Computed values

compound, space group, system, method, density of states within about 0.2 eV of the Fermi energy [states/eV per atom]
CdSnO2, I-42d, on the lattice of CdZnO2, PBEsol, 0.264